MACE-MPA-0 (machine-learned potential) gives a ZrSi2-type hafnium digermanide(110) slab (3.7 Å film) a surface energy γ of 1.50 J/m2.
LDA predicts that a RaCa2As2(10-11) slab [P-3m1] (11.2 Å film) (remark: doubtful: it includes the strain energy of another functional's geometry) has a surface energy γ of 0.51 J/m2.
GGA-PBEsol predicts that a platinum monoboride(100) slab [I4/mmm] (5.7 Å film) has a surface energy γ of 2.20 J/m2.
PET-OMat-S (machine-learned potential) gives a Pd4Ag3(101) slab [I4/mmm] (8.3 Å film) a surface energy γ of 1.27 J/m2.
r²SCAN gives a LaPdCuSn2(010) slab [P2_1/m] (6.7 Å film) a surface energy γ of 1.11 J/m2.
BLYP gives a cadmium oxide(111) slab [Pm-3n] (3.6 Å film) a surface energy γ of 0.51 J/m2. Experimentally, CdO (Fm-3m) has a mean surface energy of 0.5 J/m² (rough surface enthalpy from heat of dissolution of powder, heat of solution calorimetry).
r²SCAN predicts that a Ti5VGa6(001) slab [Immm] (5.8 Å film) has a surface energy γ of 1.57 J/m2.
HSE06 predicts that a FeIr3Ga2(101) slab [P4/mmm] (11.4 Å film) (remark: doubtful: it includes the strain energy of another functional's geometry) has a surface energy γ of 2.43 J/m2.
HISS gives a V3CoNi2(110) slab [P4/mmm] (8.9 Å film) (remark: doubtful: it includes the strain energy of another functional's geometry) a surface energy γ of 2.92 J/m2.
GGA-PBEsol gives a MgTi2Nb(110) slab [P4/mmm] (9.3 Å film) a surface energy γ of 1.83 J/m2.
r²SCAN+D3(BJ) predicts that a Bi3AsS3(010) slab [P2_1/m] (10.3 Å film) has a surface energy γ of 0.63 J/m2.
rev-vdW-DF2 gives a TiTa2NbC4(100) slab [I-4m2] (4.4 Å film) (remark: doubtful: it includes the strain energy of another functional's geometry) a surface energy γ of 2.20 J/m2.